DFT results

formula	space group	system	method	result	experiment
InTiHfN	P-3m1	-	hybrid DFT (HSE06)	density of states within about 0.2 eV of the Fermi energy 0.315 states/eV per atom	-
AlIn3N3As	P3m1	neutral vacant N site (VN) (site 3 of 3), simulation box of 32 atoms	HSEsol	density of states within about 0.4 eV of the Fermi energy 0.110 states/eV per atom	-
LaCaSi2	Cmcm	(001)-oriented surface, 6.6 Å thin film	r2SCAN+D3(BJ)	density of states within about 0.2 eV of the Fermi energy 0.379 states/eV per atom	-
SrRuPF	P4/nmm	(100) surface, 4.0 Å film	hybrid DFT (HSE06)	conduction band minimum below the vacuum level 3.66 eV	-
IrO2	Pa-3	Cl dopant on an O site (ClO), substitution level 1/16	DFT (PBEsol)	substitution energy 3.04 eV	-
Cu4Ti3Si2	P-62m	(10-10)-oriented surface, 20.9 Å thin film	DFT (r2SCAN)	density of states within about 0.2 eV of the Fermi energy 0.505 states/eV per atom	-
AlGaAsSb	Pmc21	-	hybrid DFT (HSE06)	length of lattice vector a 4.175 Å; lattice constant b 7.223 Å; lattice constant c 6.871 Å; calculated density 4.702 g/cm³; average distance from each atom to its closest neighbor 2.516 Å; closest atom–atom distance 2.462 Å	-
InN	-	Hf dopant on an In site (HfIn), substitution level 1/18	DFT (r2SCAN)	computed largest E_g near the Fermi energy 0.283 eV; computed ε(lowest unoccupied) − ε(highest occupied) 0.000 eV	undoped InN (wurtzite, P63mc): band gap 0.7 eV (298 K, approximate)